| Crystal | Symmetry | Theory | Magnetic moment per atom [μB per atom] | experiment |
|---|---|---|---|---|
| Ni3Fe | P4/nmm | r²SCAN+rVV10 | 1.2 | Ni3Fe (Cu3Au type, Pm-3m): saturation moment per atom 1.2 μB (0 K, ordered state) |